Simulation summary

r2SCAN-D4//PBE0-D3(BJ) gives the gas-phase reaction cyclo[C(CH(CH3)2)CH2CH2C(CH3)CHCH] → cyclo[C(CH(CH3)2)CHCH2C(CH2)CHCH] + H2 (remark: not checked against measurements) a ΔH_rxn at 298 K of 116.7 kJ mol⁻¹. LAK with a full core hole on r2SCAN geometries gives an O atom (neighbours Ga at 1.85 Å (which has 4 O), Zn at 1.91 Å (3 O), Zn at 2.06 Å (4 O), Zn at 2.08 Å (3 O); 3.04 Å from the defect) at an O vacancy (charge 0; the missing O was bonded to 1 Ga and 3 Zn; nearest metals Ga at 1.6 Å, Zn at 1.7 Å, Zn at 2.5 Å, Zn at 2.6 Å and Zn at 3.7 Å) in low-density non-crystalline InGaZnO₄ (mass density 5.24 g/cm³) (remark: such values missed their lab check; a learned potential made the glass) a ΔE_onset (O K-edge XAS, relative to the same atom without the defect) of -0.10 eV and an O K-edge XAS spectral centroid relative to that of the same atom in the absence of the defect of 0.12 eV. HSE06 hybrid DFT gives the complex formed by a vacant Si site and a P atom occupying a Ge lattice site in zinc-blende Si₀.₅Ge₀.₅ (an ordered alloy, charge 0, spin 1/2, about Cs symmetry, nucleus: Si with 4 Ge at 2.40 to 2.41 Å, 6.1 Å from the atom with the most spin, mean of 2 alike) a net spin within the atom's Voronoi cell of 0.019 electrons, a Ns↑ − Ns↓ in the atom's PAW sphere of 0.001 electrons and a p-projected spin magnetization within the atom's PAW sphere of 0.007 electrons. r2SCAN meta-GGA predicts that a Zn atom (bonded to 3 O and 1 H; to 4 O without the defect; 1.73 Å from the defect) at an O vacancy holding one H (charge -1; as H on metal; the missing O was bonded to 1 Ga and 3 Zn; nearest metals Ga at 1.5 Å, Zn at 1.7 Å, Zn at 1.8 Å, Zn at 2.0 Å and Ga at 3.3 Å) in amorphous gallium-zinc oxide (1:1 Ga:Zn) (remark: such values missed their lab check; a learned potential made the glass; metals trap two of the electrons, and in HSE06 such forms are almost never as stable as charge +1) has a QCC C_Q for Zn-67 of -11.0 MHz and a quadrupolar asymmetry parameter ηQ of 0.63. optB88-vdW//rev-vdW-DF2 gives CNC(CH₃)NCO(ads) on Ir(111) (remark: the same calculation in rev-vdW-DF2 missed its lab check) an E_form using CH₄, NH₃, H₂O and H₂ gases as references of 4.79 eV. RPBE//r2SCAN+rVV10 gives the reaction SiH4(g) + H* → SiH3* + H2(g) (exchange with a surface group; the molecule's Si atom gives one of its own H atoms to the leaving group, and takes the surface's) at a surface Si atom on H-covered Si(110) (1.25 nm² cell) (remark: not checked against measurements) an activation energy with respect to the adsorbed reactant of 2.26 eV, an apparent activation energy (TS relative to the separated reactants) of 2.34 eV, an energy barrier of the reverse surface reaction, from adsorbed products of 2.15 eV and an effective energy barrier including the desorption step (largest climb from any state to any later state) of 2.34 eV. r2SCAN meta-GGA gives wurtzite AlN with Mg on 25% of the cation sites and Zr on 25% of the cation sites (stress-free, one quasi-random Al24Mg12Zr12N48 cell, single domain) (remark: not checked against measurements) an elastic modulus C11 of 267 GPa, an elastic modulus C12 of 134 GPa, an elastic modulus C13 of 123 GPa, an elastic modulus C33 of 166 GPa and an elastic modulus C44 of 94 GPa. r2SCAN+rVV10 gives a C atom (in C4H11OSi; bonded to 2 H, O and C) of the adsorbed product of the step O-H* + SiMe3(OEt) → O-SiMe2(OEt)* + CH4 on (101) face of alpha-cristobalite SiO₂ carrying 4.9 hydroxyls per square nanometre as single silanols (coverage 0.61 per nm²) (remark: the product may have lower forms) a d_min(C–H) of 1.09 Å, a length of the longest carbon–hydrogen bond of 1.10 Å, a r(C-O) of 1.45 Å, a r(C-C) of 1.51 Å and a vertical distance above the highest heavy atom of the adsorbate-free surface of 2.2 Å. DD-r2SCAN gives interstitial H in α-Al₂O₃ (R-3c, #167) (net spin 0 μB at charge +1 and 1 μB at charge 0) (remark: one charge is never the lowest (negative U); one vibration describes it poorly; such values missed their lab check) a Huang-Rhys parameter for charge state +1, from the relaxed geometry of charge state 0 of 27, an effective phonon energy at charge +1, +1/0 configuration coordinate of 175 meV and an effective phonon energy at charge 0, +1/0 configuration coordinate of 74 meV. PBEsol ΔSCF on HSE06 geometries gives a C atom (bonded to 4 Si at 1.85 to 1.90 Å; 2.6 Å from the defect's centre; 1.4 Å into the 4H-SiC from the interface at the Si face (0001) of 4H-SiC) at a C dangling bond (backed by three Si, a C adatom on the hollow site) (charge 0; spin moment 1 μB; 0.4 Å into the amorphous SiO2 from the interface at the Si face (0001) of 4H-SiC) in a stack of model 4 of a 4H-SiC slab with SiO₂-covered polar surfaces (remark: atoms' shifts narrowly missed their lab check; one small model of the interface; the mean of any spin-split line) an EB(C 1s) − ⟨EB⟩(C 1s inside defect-free 4H-SiC) of -0.20 eV. PBE0-D4//rev-vdW-DF2 gives solid Ga(PMe3)H3 (molecular crystal, space group P21/m, 2 formula units per primitive cell) (remark: the same calculation in rev-vdW-DF2 missed its lab check on differences between like compounds) a magnitude of the static lattice energy (vibrations neglected) of 86.9 kJ mol⁻¹, a heat of sublimation at 298 K of 81.4 kJ mol⁻¹ and a change in D4 dispersion energy on sublimation (static, gas minus crystal) of 65.0 kJ mol⁻¹. DD-RSH-CAM gives a Mg atom occupying an Y lattice site in YAG (Y₃Al₅O₁₂) (Ia-3d, #230) (remark: this method missed its lab check on levels) a luminescence band width at 300 K for capture of an electron by the defect with charge 0 of 0.82 eV. PBE0-D3(BJ) on r2SCAN+rVV10 geometries predicts that the reaction B-O + HF → B-F + H-O of one molecule with one B-O bond in borosilicate glass (BSG) with 4 B atoms per 15 Si atoms (Si₃₀B₈O₇₂ cell) (at one 1.36 Å bond picked as typical, with the attacked B bonded to 3 O, and the leaving O to 1 B and 1 Si at an angle of 145° to the bond) (remark: not checked against measurements; the glass is a bond-switching model) has an initial-state energy (molecule next to the bond) referenced to the free gas and the bare glass of -0.37 eV. rev-vdW-DF2//r2SCAN+rVV10 predicts that the reaction Ru(EtCp)2 → C14H17Ru* + H* (by C-H scission; Ru(EtCp)2 = bis(ethylcyclopentadienyl)ruthenium) at a full inhibitor layer of hexamethyldisilazane (bound by SiMe3(NHSiMe3) → Si2C6H18N* + ½ H2; 1.9 per nm²) on clean ruthenium (0001) surface (1.57 nm² cell) (remark: not checked against measurements) has an apparent barrier (transition state vs. separated reactants) of 0.53 eV, an energy barrier with respect to the adsorbed state of 1.15 eV, an increase in TS energy caused by the inhibitor, relative to the uninhibited surface, each at its best site of 2.36 eV and a reaction energy from the separated reactants to the adsorbed products of 0.15 eV. r2SCAN+rVV10 gives SiMe2Cl2 adsorbed on TiN(111), with a full layer of NH in the places of the next N (coverage 1.08 per nm², intact) (remark: an idealized termination) a shortest non-bonded adsorbate H to surface H distance of 2.10 Å and a largest adsorption-induced change in Si-Cl bond length of 0.013 Å. scalar-relativistic ωB97M-V predicts that an isolated pair of neutral Ne and As atoms (lowest electronic state found, head-on collision, by centre-of-mass energy) (remark: not checked against measurements) has a distance of closest approach at 1000 eV of 0.4351 Å and a distance of closest approach at 3000 eV of 0.2854 Å. r2SCAN meta-GGA gives an In atom (bonded to 6 O; to 5 O without the defect; 3.78 Å from the defect) at an O vacancy (charge +2; the missing O was bonded to 2 In and 1 Zn; nearest metals Zn at 2.0 Å, In at 2.4 Å, In at 2.6 Å, In at 3.1 Å and Zn at 3.1 Å) in amorphous mixed oxide of indium, gallium and zinc in the atomic proportions 4:2:3 (remark: such values missed their lab check, which had only other elements; a learned potential made the glass) a ¹¹⁵In quadrupolar coupling constant C_Q of -186 MHz and a quadrupolar asymmetry parameter ηQ of 0.56. RPBE//rev-vdW-DF2 predicts that CF₃* dissociation to CF₂* + F* at the (211) surface of rhodium has a reaction barrier measured from the adsorbed reactant of 0.24 eV. transition-state theory on rev-vdW-DF2//r2SCAN+rVV10 gives bis(ethylcyclopentadienyl)ruthenium adsorbed on a full inhibitor layer of HCOOH (bound by HCOOH + NH2* → CHO2* + NH3; 4.3 per nm²), less one molecule per cell, on a-Si₃N₄ with 4.3 NH₂/nm² and 4.3 NH/nm² (1.16 nm² cell) (remark: not checked against measurements; crowded by its periodic images; one patch of a glass that a learned potential made; the slab has a lower form; with estimated vibrations) an Arrhenius E_des for intact molecular desorption at 250 °C of 0.82 eV, a log10(k_des/s⁻¹) for molecular desorption at 150 °C of 8.5, a log10(k_des/s⁻¹) for molecular desorption at 250 °C of 10.4 and a log10(k_des/s⁻¹) for molecular desorption at 350 °C of 11.6. r2SCAN-D4//ωB97X-D3(BJ) predicts that gaseous Ta(NtBu)F2 (name: (tert-butylimido)difluorotantalum) (remark: not checked against measurements) has an ionisation energy (vertical) of 8.41 eV, an adiabatic ionization potential of 7.79 eV, an electron affinity at the fixed neutral geometry of 1.20 eV, an adiabatic electron affinity (AEA) of 1.24 eV and a vertical detachment energy of the anion of 1.31 eV. B2GP-PLYP-D3(BJ)//ωB97X-D3(BJ) predicts that the gas-phase dissociative electron attachment e⁻ + WF5(NEt2) → WF4(NEt2)⁻ + F (remark: not checked against measurements) has a thermochemical threshold Eth(0 K) of 3.22 eV. DFT (PBEsol) predicts that WSi₂ (I4/mmm, #139) (C11b structure, in compression along [100], other stresses relaxed) has a compressive Cauchy stress at a compressive strain of 0.8% of 3.28 GPa, a compressive Cauchy stress at a compressive strain of 2% of 8.29 GPa, a compressive Cauchy stress at a compressive strain of 4% of 17.0 GPa, a compressive Cauchy stress at a compressive strain of 6% of 25.6 GPa, a compressive Cauchy stress at a compressive strain of 8% of 34.1 GPa and a compressive Cauchy stress at a compressive strain of 10% of 42.0 GPa. rev-vdW-DF2 predicts that Si(CH3)2(N(C(CH3)(NCH(CH3)2))(CH(CH3)2)) adsorbed on Cu(111) has a shortest N–Cu bond length between adsorbate and surface of 2.12 Å, a shortest Si–Cu bond length between adsorbate and surface of 2.48 Å, a longest intra-adsorbate C-C bond length of 1.53 Å, a max. C-N bond length (adsorbate) of 1.50 Å, a nitrogen–silicon bond length in the adsorbate of 1.82 Å and a silicon–carbon bond length in the adsorbate of 1.90 Å. r2SCAN+rVV10 on rescaled rev-vdW-DF2 geometries gives I-doped Ta(110) (one substitutional dopant, site 2.2 Å below the surface) (remark: the same calculation in rev-vdW-DF2 missed its lab check on pure metals) a ΔE for host + HI(g) → host with I replacing one Ta + ½ H₂(g) + Ta(s) of 2.42 eV and an E_segr from a like site at 4.6 Å depth to this site (negative if exothermic) of 0.62 eV.